Simulation summary

Formula & System & Theory & Remark & Result \\
\hline
bare TiN(100) & dicarbonyl(cyclopentadienyl)(ethyl)ruthenium adsorbed on a full inhibitor layer of aniline (bound by aniline → C6H6N* + ½ H2; 4.5 per nm²), less one molecule per cell,, 1.78 nm² cell & transition-state theory on rev-vdW-DF2//r²SCAN+rVV10 & not checked against measurements; with estimated vibrations & 150 °C rate constant for desorption as the intact molecule, as log10(k/s⁻¹) 11.8 \\
a-HfO$_2$ surface covered with fluorine at 6.7 atoms/nm² & tricarbonyl(trimethylenemethane)ruthenium adsorbed on a full inhibitor layer of aniline (bound by aniline → aniline*; 3.3 per nm²), 1.19 nm² supercell & transition-state theory on rev-vdW-DF2//r²SCAN+rVV10 & not checked against measurements; one patch of a glass that a learned potential made; the slab has a lower form; with estimated vibrations & 150 °C rate constant for desorption as the intact molecule, as log10(k/s⁻¹) 12.7 \\
clean (111) surface of copper & tricarbonyl(trimethylenemethane)ruthenium adsorbed on a full inhibitor layer of thiophene (bound by thiophene → C4H3S* + ½ H2; 4.7 per nm²), less one molecule per cell,, 1.48 nm² supercell & transition-state theory on optB88-vdW//r²SCAN+rVV10 & not checked against measurements; the inhibitors move aside, over an unknown barrier; with estimated vibrations & 150 °C rate constant for desorption as the intact molecule, as log10(k/s⁻¹) 8.3; 250 °C rate constant for desorption as the intact molecule, as log10(k/s⁻¹) 10.1; 350 °C rate constant for desorption as the intact molecule, as log10(k/s⁻¹) 11.3 \\
amorphous SiO$_2$ film surface with an areal OH density of 4.1/nm² & Co(CO)3(NO) adsorbed on a full inhibitor layer of (dimethylamino)trimethylsilane (bound by SiMe3(NMe2) + H* → SiC3H9* + C2H7N; 2.8 per nm²), 1.45 nm² supercell & transition-state theory on ωB97M-V//r²SCAN+rVV10 & not checked against measurements; its electronic state is in doubt; one patch of a glass that a learned potential made; the slab has a lower form; with estimated vibrations & 150 °C rate constant for desorption as the intact molecule, as log10(k/s⁻¹) 11.7; 250 °C rate constant for desorption as the intact molecule, as log10(k/s⁻¹) 12.7 \\